Calculated properties

With WC, we obtain for AlCuC₂O₆ in R3̄ (+0.75% biaxial strain in the (0001) plane) a computed E_gap of 1.3 eV. With r²SCAN+rVV10, we obtain for TiZrPb₂O₆ in P4/mmm a shear modulus (VRH average) of 95.17 GPa, a Hill-averaged Young's modulus of 243.8 GPa, a C11 of 312.8 GPa, a C12 of 137.0 GPa and a C13 of 110.3 GPa. Measurements on PbZr0.5Ti0.5O3 (alloy) find a shear modulus of 30 GPa (ceramic, sample possibly porous).